| Compound | Space group | Functional | DOS within ~0.2 eV of E_F [states/eV per atom] |
|---|---|---|---|
| Zr4Al | I4/mmm | r²SCAN | 1.090 |